According to HSE06 ΔSCF on r²SCAN+rVV10 geometries, a Pt atom (bonded to 3 C, and to 2 N of the surface) of adsorbed Pt(MeCp)Me3 (with a ligand detached from its metal) on clean AlN(10-10) (coverage 1.08 per nm²) (remark: not checked against measurements; partly dissociated, with a bond stretched by over 18%; less sure for a transition metal in a compound) has a core-level Pt 4f7/2 binding-energy shift (relative to Pt bonded to 8 C in gaseous Pt(MeCp)Me3) of -0.04 eV.

According to RPBE ΔSCF on r²SCAN+rVV10 geometries, a Pt atom (bonded to 4 C, and to Ta of the surface) of intact adsorbed Pt(MeCp)Me3 on bare cubic TaN(100), distorted (coverage 0.65 per nm²) (remark: not checked against measurements; the thin slab distorts; the surface is metastable, as it has a lower form; partly dissociated, with a bond stretched by over 18%; the slab is probably too thin, so it may be 0.4 eV off; less sure for a transition metal in a compound) has a core-level Pt 4f7/2 binding-energy shift (relative to Pt bonded to 8 C in gaseous Pt(MeCp)Me3, after adding the adsorbate-free surface's work function) of -2.66 eV.